Crystal	Symmetry	Case	Method	Remark	Calculated energy band gap [eV]
MgZn3Se3Te	Cm	-	PBEsol	-	1.1
trigonal Co2ZnGe2	P-3m1, No. 164	-	HSEsol	-	0.0
hexagonal InCu	P6_3/mmc, No. 194	at 10 GPa	LDA	-	0.0
MoPt2Ag	P4/mmm	-	HSE12s	-	0.0
rhombohedral CuAlSn2O6	R3, No. 146	at 16 GPa	HSEsol	doubtful	1.5
tetragonal Mg3PbSe4	I-42m, No. 121	-	HSE06	-	2.2
monoclinic Ag2In2SeS3	C2, No. 5	+1% biaxial strain in the (001) plane	GW (G₀W₀@PBE)	-	1.0
orthorhombic YTeBr	Pmmn, No. 59	-1% biaxial strain in the (001) plane	r²SCAN+D3(BJ)	-	1.6
orthorhombic La2Sc	Cmcm, No. 63	-	HSE06	-	0.0
PbCdSe2	R-3m	+1% uniaxial strain along [0001]	r²SCANh	-	1.1
trigonal Cd2ZnSSe2	P3m1, No. 156	-	WC	-	0.6
trigonal GeHf2Te3	P-3m1, No. 164	-	HSE06	-	0.0